Calculated properties

Formula; Space group; Functional; Result
TaFeRh₆; #123; DFT-r2SCAN; "elastic constant C11 479 GPa; elastic constant C12 114 GPa; elastic constant C13 201 GPa; elastic constant C33 396 GPa; elastic constant C44 186 GPa; elastic constant C66 95.2 GPa"
EuHgSn; #186; DFT-r2SCAN; "magnetic moment on the europium atom 6.88 μB; magnetic moment on the tin atom -0.03 μB"
ScHf₃Zr₃; #176; DFT-r2SCAN; "L* value 81; CIE 1976 a* coordinate -2; b* value 1; C* (CIELAB color) 2"
SrRu₄B₄; #86; DFT-r2SCAN; "mean Bader effective charge Q_B of Sr 1.39 e; mean Bader effective charge Q_B of Ru -0.11 e; mean Bader effective charge Q_B of B -0.24 e"